First-principles data

formula, space group, theory, result
Cd₃GaSb₃, Pca2₁, r2SCAN+rVV10, ρ 6.51 g/cc; E_hull (compound itself excluded from the hull) 45 meV atom⁻¹; atomization energy per atom 2.26 eV per atom; electronic density of states at the Fermi level N(EF) 0.12 per eV per atom
Ni3Si, Fm-3m, r2SCAN, volume per atom 10 Å³ per atom